{"compound": "Pt6Ga8Si", "space_group": "R-3", "system": "neutral missing Ga atom (VGa) (11-fold site), calculated in a cell of 30 atoms", "method": "DFT-r2SCAN", "DOS within ~0.4 eV of EF [states/eV per atom]": 0.226}
{"compound": "Ti5Ta", "space_group": "P-62m", "method": "DFT-r2SCAN", "a [Å]": 5.076, "cell length c [Å]": 4.702}